Computed values

Compound  System  Method  Remark  Reaction energy of the ligand's uptake [eV]
fluorinated alpha-Al2O3(0001), 15.3 F/nm²  reaction AlH* + F* + SiH4(g) → AlH2* + SiH3F(g) at a top Al atom (originally bonded to 3 O and 3 F), 1.37 nm² slab cell  rev-vdW-DF2//r2SCAN+rVV10  not checked against measurements  0.90
α-AlF3(01-12) at its fivefold-coordinated site  reaction Al* + F* + SiCl4(g) → AlCl* + SiFCl3(g) at a top Al atom (originally bonded to 5 F), 1.92 nm² slab cell  rev-vdW-DF2//r2SCAN+rVV10  not checked against measurements; a state may be metastable  0.49